crystal & space group & theory & remark & ΔH$_f$ [eV atom⁻¹] & lab value \\
\hline
Co$_4$Mn$_3$Sn & #139 & PET-OMat-S (machine-learned potential) & - & -0.07 & - \\
CuS & F-43m & HSE06 & doubtful: it relaxed to a cell whose proportions differ from the given one's by over 8% & -0.08 & CuS (P63/mmc): formation enthalpy -52.8 kJ/mol, or -0.274 eV/atom (298.15 K) \\
B$_4$ScV & #191 & r2SCAN & - & -0.89 & - \\
Ti6AgIn & Pm-3 & PBEsol & - & -0.11 & - \\
LaAl2In3Te6 & Cm & PBEsol & - & -0.48 & - \\
IrNi & #166 & RPA@r2SCAN & - & 0.03 & - \\
Br$_3$ClGeNa$_2$ & #71 & r2SCAN & - & -1.29 & - \\
ordered GdMnSi$_{2.5}$Ge$_{0.5}$ & #38 & PBEsol & - & -0.56 & - \\
CaGe$_2$Zn & #166 & PET-OMAD-S (machine-learned potential) & - & -0.26 & - \\
PbPdTi$_6$ & #200 & r2SCAN & - & -0.24 & - \\
CdNa$_2$Pb & #216 & LDA & - & -0.19 & - \\
Rb4PbP2 & R-3m & BEEF-vdW & - & -0.11 & - \\
AgPtTi$_6$ & #200 & PBEsol & - & -0.35 & - \\
Ba2Sr2Ag4SbAs3 & Cm & HSE06 & - & -0.90 & - \\
AlBInP$_3$ & #31 & r2SCAN+D3(BJ)-ATM & - & -0.31 & - \\
Y3Ru2Au & P4/mmm & r2SCAN+rVV10 & - & -0.56 & - \\
LaPd4Cu & Cmmm & HSE06 & - & -0.73 & - \\
ordered PbSe$_{1.5}$S$_{0.5}$ & #42 & PBEsol & - & -0.32 & - \\
AgCuGa$_2$ & #25 & r2SCAN & - & 0.07 & - \\
zinc metaborate & #15 & r2SCAN & - & -2.29 & - \\
Hf$_2$InN & #166 & r2SCAN-L & - & -1.05 & - \\
In$_4$N$_3$Sb & #6 & PBEsol & - & 0.24 & - \\
Ti$_4$W & #12 & r2SCAN & - & 0.02 & - \\
RbCs2P & Fm-3m & MACE-MPA-0 (machine-learned potential) & - & -0.04 & - \\